compound	space group	theory	result
TlAgTiBr$_6$	P312	r2SCAN+rVV10	effective mass of electrons 2.70 m_e
ErCo3Si2	Imma	r2SCAN	volume per atom 13.1 Å3/atom
Zr$_2$B	R3m	r2SCAN	ε″ (interband, 3 eV) 13; ε″ (interband, 5 eV) 8.8
C14 CaMg$_2$	-	r2SCAN	bare Drude plasma energy 4.29 eV; minimum Drude plasma frequency over polarization directions 4.22 eV; energy of the lowest-lying plasmon 10.07 eV; −ε′/ε″ (633 nm) 2.8; solar absorptivity of the opaque material 20 %; T$_{vis}$ of a 10 nm film 47 %